First-principles data

formula & space group & method & result \\
\hline
SnPdCu2Se4 & I-42m, #121 & DFT (r2SCAN) & reflectance dip wavelength 520 nm; dip reflectivity R_dip 18 % \\
RbTeF5 & Pnma, #62 & DFT (r2SCAN) & effective mass of electrons 1.50 m_e \\